First-principles data

According to PET-OMAD-S+D3(BJ) (machine-learned potential), As1 Ga1 In1 P1 (Pmm2, #25) has a bulk modulus of 69 GPa. According to MACE-MPA-0 (machine-learned potential), C5 Ge3 Pb2 Si4 Sn2 (Pm, #6) has a bulk modulus of 80 GPa. According to MEAM (force field), Cu4 Ni1 (C2/m, #12) has a bulk modulus of 151 GPa. According to DFT (LDA), Ge2 S3 Se1 (R$\bar{3}$m, #166) has a bulk modulus of 57 GPa. At the PET-OMat-S (machine-learned potential) level, Al4 As3 P1 (P$\bar{4}$3m, #215) shows a bulk modulus of 71 GPa. According to MACE-MPA-0+D3(BJ) (machine-learned potential), Ga1 In1 N3 Y1 (Cm, #8) has a bulk modulus of 126 GPa. According to PET-MAD-S 1.6 (machine-learned potential), Al4 Cu1 Pt1 (R$\bar{3}$m, #166) has a bulk modulus of 107 GPa. At the SevenNet-0 (machine-learned potential) level, Ge2 O8 Si1 Sn1 (P1, #1) shows a bulk modulus of 24 GPa.